Within DFT-r2SCAN, the recoil ejection of SiF(OH) from the surface of a-SiO<sub>2</sub> with free OH (reconstructed) + 0.7 HF nm⁻² (recoil group: whole SiF(OH), direction: outward normal, Si-O bonds to surface: 2, depth of group's Si below highest atom: 1.39 Å, cell: 1.45 nm², temperature: 0 K) (remark: not checked against measurements; a learned potential made the glass) is found to have a ΔE for removal of neutral SiF(OH) to infinity (all atoms frozen) of 11.03 eV.